Simulation summary

r2SCAN-D4/SMD//B3LYP-D4 predicts that Si–N bond cleavage in Si(NH2)2(OH)-NHSiH3 (a silicon nitride cluster model) by HF2⁻ with NH4⁺ in aqueous solution (1 M pre-complexed etchant, +3 explicit H2O, associative route) (remark: this method missed its lab check) has a free energy of the pre-reaction complex with respect to the isolated reactants at 25 °C of -7.1 kJ/mol, a G(TS1) − G(separated reactants) for Si–F formation at 25 °C of 15.5 kJ/mol, a ΔG for forming the first intermediate, an adduct, from the separate reactants at 25 °C of -40.1 kJ/mol, a relative Gibbs energy of TS2 (hydrogen transfer, 25 °C, separated reactants as zero) of -33.3 kJ/mol, a ΔG of the second intermediate vs. separated reactants (adduct, 25 °C) of -29.1 kJ/mol and a ΔG(isolated reactants → TS3) at 25 °C with the Si-F bond forming in TS3 of 2.6 kJ/mol. transition-state theory on HSE06-D3(BJ)//r2SCAN+rVV10 gives the etch step (*Ge)2SiF2 + HF(g) → (*Ge)SiF3 + *GeH (HF breaking the Si-Ge back bond; once the site has reacted with 1 F2) on Si0.5Ge0.5(100)-(2×1), with one F on each dimer atom (at a site where one Si atom starts bonded to F at 1.58, F at 1.59, Ge at 2.37, Ge at 2.37 Å, 1.22 nm² cell) (remark: r2SCAN+rVV10 missed its lab check on barriers; one random arrangement of the alloy) a lg(r/s⁻¹) per free surface site at 25 °C, starting from the gas at a pressure of 1 Torr of -15.2, a lg(r/s⁻¹) per free surface site at 250 °C, starting from the gas at a pressure of 1 Torr of -7.7, a lg(r/s⁻¹) per free surface site at 600 °C, starting from the gas at a pressure of 1 Torr of -3.6, a base-10 logarithm of the forward rate constant in s⁻¹ at 25 °C, with the adsorbed state as the initial state of -11.6, a base-10 logarithm of the forward rate constant in s⁻¹ at 250 °C, with the adsorbed state as the initial state of -1.5 and a base-10 logarithm of the forward rate constant in s⁻¹ at 600 °C, with the adsorbed state as the initial state of 4.0. r2SCAN meta-GGA gives an H atom (neighbours Ga at 1.77 Å (which has 3 O), In at 1.84 Å (5 O), In at 2.44 Å (5 O); nearest O at 2.32 and 2.41 Å) at an O vacancy holding one H (charge 0; as H on metal; the missing O was bonded to 3 In and 1 Ga; nearest metals Ga at 1.7 Å, In at 2.0 Å, In at 2.3 Å, In at 2.5 Å and Ga at 3.4 Å) in am-InGaZnO4 (remark: a learned potential made the glass; this form is never the stable one in HSE06) a s contribution to the local spin moment in the PAW sphere of 0.002 electrons. r2SCAN meta-GGA gives an In dangling bond (backed by two P and one O) near the interface of HfO2 on In-terminated InP(001) (0.9 Å into the InP from interface 2, the lower cation-terminated (001) face of InP against HfO2, total charge +1, reaction: In-H + H in a bond of the channel → bare In + H2) (remark: one path at one site in one model; the bonds that change differ from those named; the reactants have a lower arrangement; not checked against measurements) a forward energy barrier of 0.37 eV. ωB97X-D3(BJ) gives gaseous WO(OH)⁺ (triplet, cation of: hydroxooxotungsten) a zero-point vibrational energy of 0.432 eV. scalar-relativistic CCSD(T) predicts that the Br–Ta pair (neutral atoms, isolated) (energies in the center-of-mass system, collision at zero impact parameter, lowest state found) (remark: not checked against measurements) has a r_min at 300 eV of 0.916 Å and a r_min at 1000 eV of 0.677 Å. HISS gives a complex of an O-site vacancy and a substitutional Nb impurity at the Hf site in baddeleyite-type hafnium dioxide (O site, CN = 4 (Hf), d_avg = 2.20 Å, M = 2 μB (q = -1), 1 μB (q = -2)) (remark: this method missed its lab check) a transition level ε(−1/−2) measured from the VBM of 6.23 eV and a transition level ε(−1/−2) measured down from the CBM of 0.34 eV. PBEsol ΔSCF on r2SCAN+rVV10 geometries predicts that a C atom (in C6H10; bonded to 3 H and C; one of 2 alike) of reacted 3-hexyne (inserted into a surface Si-N bond) on amorphous Si3N4 (NH2: 4.3 nm⁻², NH: 4.3 nm⁻²) (surface concentration Γ = 0.86 nm⁻²) (remark: not checked against measurements; one small patch, and a learned potential made the glass; the surface is metastable, as it has a lower form; other products may be lower) has a core-level C 1s binding-energy shift (relative to C bonded to 3 H and C in gaseous hexyne) of -1.68 eV. r2SCAN+rVV10 gives a T-phase (P42/nmc) ZrO2 (100) film with 8 layers of metal ions and vacuum on both sides (indices based on a 3.6 × 3.6 × 5.2 Å unit cell, F substituted for 1 O per 37 Å² on each face, 2 F per O removed) (remark: not checked against measurements; it may have no barrier to the lower form; only metastable) an expansion (+) or contraction (−) of the 1–2 cation layer spacing relative to bulk (numbering starts at the outermost layer, both faces averaged) of -17.2 %, an expansion (+) or contraction (−) of the 2–3 cation layer spacing relative to bulk (numbering starts at the outermost layer, both faces averaged) of 12.2 %, an expansion (+) or contraction (−) of the 3–4 cation layer spacing relative to bulk (numbering starts at the outermost layer, both faces averaged) of -6.8 % and an expansion (+) or contraction (−) of the 4–5 cation layer spacing relative to bulk (numbering starts at the outermost layer, both faces averaged) of 6.6 %. optB88-vdW//r2SCAN+rVV10 gives the reaction [C4H9S]* + Mo(PhEt)2 → [C4H9S]Mo(PhEt)* + PhEt (Mo(PhEt)2 = bis(ethylbenzene)molybdenum) at a full inhibitor layer of butanethiol (bound by BuSH → C4H9S* + ½ H2; 5.9 per nm²) on bare Mo(110) (1.54 nm² cell) (remark: not checked against measurements; from a constrained structure, not a true saddle; its electronic state is in doubt) a transition-state energy relative to the adsorbed state of 8.16 eV. PBE0-D3(BJ) gives gaseous La(acac)3 (acac: acetylacetonato) a La-L bond length (L bound through O) of 2.400 Å, an intrinsic atomic orbital (IAO) charge of the central La atom of 1.40 e and a q_Bader(La), central atom of 2.33 e. ωB97M-V//ωB97X-D3(BJ) predicts that gaseous PtBr(CO) (name: bromo(carbonyl)platinum) has a Pt 5d component of the MO hosting the attached electron after geometry relaxation of the anion of 51 %, a Pt 6s component of the MO hosting the attached electron after geometry relaxation of the anion of 42 % and a r_rms of the extra electron's orbital in the relaxed anion of 1.5 Å.